- intermetallic LaMn2 [#227]: GGA-PBEsol (remark: not the ground state) formation enthalpy 0.29 eV per atom